Within DFT (PBEsol), the (110) surface plane of gallium antimonide (GaSb) (slab thickness = 6.5 Å) is found to have a surface formation energy of 0.59 J/m².
A two-dimensional (2D) nanosheet of 2H-tin disulfide (4 monolayers) was studied in PBE+D3(BJ), where its energy of cleavage equals 0.34 J/m².